Calculated properties

Crystal  Symmetry  Case  Method  Result
PtNi2Co2Fe  Cm, monoclinic  2:2 superlattice  PET-OMat-S (machine-learned potential)  formation energy from the elements -0.09 eV atom⁻¹
SnGeO4  P-421m, tetragonal  2:2 superlattice  hybrid DFT (HSE06)  calculated band-gap energy 3.08 eV